Calculated properties

[optB88-vdW//rev-vdW-DF2] reaction Ir(CH2CHCHCH2)(Cp)* + O* → Ir(Cp)* + CH2CHCH(CH2)O* on Ir(100) (remark: this method puts whole depositions too far uphill): surface reaction energy ΔE, each adsorbate in its own cell = -3.73 eV
[RPBE//rev-vdW-DF2] HCOOH(ads) → COOH(ads) + H(ads) on Rh(211) at a CH2CHCH2 precoverage of 2.8 nm⁻², 1.07 nm² surface supercell (remark: not checked against measurements): surface reaction energy ΔE, each adsorbate in its own cell = -0.52 eV
[HSE06-D3(BJ)//r2SCAN+rVV10] H-covered Ge(111) surface, apart from the reacting sites, reaction I* + H* → HI(g) (recombinative desorption) at two neighbouring top atoms (Ge-I and Ge-H), surface cell area 1.25 nm² (remark: not checked against measurements): ΔE to the non-interacting products (reaction energy) = 2.86 eV
[r2SCAN+rVV10//rev-vdW-DF2] reaction Hacac* → acac* + H* on Al/Cu-terminated θ-CuAl2(101), Hacac: acetylacetone (enol), acac: acetylacetonate (remark: not checked against measurements): surface reaction energy ΔE, each adsorbate in its own cell = -1.12 eV
[optB88-vdW//rev-vdW-DF2] HCO(ads) → CH(ads) + O(ads) on Al-terminated D023-ZrAl3(110) (remark: not checked against measurements): surface reaction energy ΔE, each adsorbate in its own cell = -2.07 eV
[RPBE//rev-vdW-DF2] reaction Al(dmap)(CH3)2* → Al(CH3)2* + dmap* on Cu(111), dmap: 1-dimethylamino-2-propoxide (remark: this method puts whole depositions too far uphill): surface reaction energy ΔE, each adsorbate in its own cell = 1.22 eV
[optB88-vdW//rev-vdW-DF2] SiH3N(CH3)2* dissociation to N(CH3)2* and SiH3* on the mixed Ni/Si termination of NiSi(010) (b < a < c setting) (remark: not checked against measurements; a pose with a barely broken bond is lower): surface reaction energy ΔE, each adsorbate in its own cell = -0.20 eV
[RPBE//r2SCAN+rVV10] hydroxylated rutile SnO2(110) with 4.7 terminal OH and 4.7 bridging OH per nm², reaction O-H* + O-Sn(OH)3* → (O)2Sn(OH)2* + H2O (condensation; following O-H* + SnCl4 → O-SnCl3* + HCl and then O-SnCl3* + H2O → O-SnCl2(OH)* + HCl and then O-SnCl2(OH)* + H2O → O-SnCl(OH)2* + HCl and then O-SnCl(OH)2* + H2O → O-Sn(OH)3* + HCl; the grafted Sn is bonded to one O and one OH of the surface), surface cell area 1.29 nm² (remark: not checked against measurements; sensitive to the slab's thickness): ΔE to the non-interacting products (reaction energy) = 0.58 eV, reaction energy to the separated products at the best site found = 0.40 eV, energy change of reaction up to the adsorbed products = 0.00 eV, ΔE_des of the gaseous product = 0.58 eV
[RPBE//rev-vdW-DF2] surface reaction C5H5* → cyclo[CCHCHCHCH]* + H* on NiAl(100) (Al termination) (remark: not checked against measurements): surface reaction energy ΔE, each adsorbate in its own cell = 0.24 eV
[HSE06-D3(BJ)//r2SCAN+rVV10] Si0.5Ge0.5(100)-(2×1), with one Cl on each dimer atom, etch step (*Ge)2(*SiCl)GeCl + Cl(g) → Ge-Cl-Si, with the radical bridging the two atoms whose bond has parted (Cl• breaking the Ge-Si dimer bond, from the Ge side), at a site where one Ge atom starts bonded to Cl at 2.16, Ge at 2.44, Ge at 2.45, Si at 2.47 Å, 1.22 nm² cell (remark: not checked against measurements; its electronic state is in doubt; one random arrangement of the alloy; other bonds change too; without the halogen atom's spin-orbit coupling): reaction energy relative to the separated reactants = -1.40 eV
[rev-vdW-DF2] CH3N(CH2)CH2_ads → CH3N(CH)CH2_ads + H_ads on aluminum-terminated Ni2Al3(10-11) (remark: not checked against measurements): surface reaction energy ΔE, each adsorbate in its own cell = 0.28 eV
[rev-vdW-DF2] CH3OH* dissociating to CH3* + OH* on Ru(0001) carrying 1.3 preadsorbed (Cp) per square nanometre, 1.59 nm² surface supercell (remark: not checked against measurements): surface reaction energy ΔE, each adsorbate in its own cell = -0.94 eV
[r2SCAN+rVV10] hydroxylated (101) surface of α-cristobalite SiO2, 4.9 OH nm⁻², all single silanols, reaction O-InMe2* → O-In(CH2)* + CH4 (hydrogen transfer between ligands; following O-H* + InMe3 → O-InMe2* + CH4; the grafted In is bonded to one O and one OH of the surface), surface cell area 1.63 nm² (remark: not checked against measurements; other bonds change too): ΔE to the non-interacting products (reaction energy) = -0.05 eV
[rev-vdW-DF2] CH3CCHC(CH3)O(a) → CH3CCHCCH3(a) + O(a) on CoSi2(110)-Co/Si (remark: not checked against measurements): surface reaction energy ΔE, each adsorbate in its own cell = -1.58 eV
[rev-vdW-DF2 on r2SCAN+rVV10 geometries] non-crystalline Al3O3N, reaction Al-O + NH3 → Al-NH2 + H-O of one molecule with one Al-O bond, at one 1.78 Å bond picked for a low transition state and for a low product, with the attacked Al bonded to 4 O and 1 N, and the leaving O to 3 Al at angles of 131° and 134° to the bond (remark: the same calculation in r2SCAN+rVV10 missed its lab check on reaction energies; a learned potential made the glass; other bonds change too; the search is unsure in glasses with a metal; the attacked bond doesn't fully break): reaction energy ΔE referenced to the isolated molecule and the bare glass, negative if favorable = 0.40 eV
[r2SCAN+rVV10//rev-vdW-DF2] CH2CN* → CH2* + CN* on Hf/N-terminated HfN(100) (remark: not checked against measurements): surface reaction energy ΔE, each adsorbate in its own cell = 0.50 eV